Computed values

[r²SCAN] ordered CaHf0.5Zr0.5As2 in P2/m, no. 10, using the Ca2HfZrP4 cell parameters: density of states within about 0.2 eV of the Fermi level = 0.115 states/eV per atom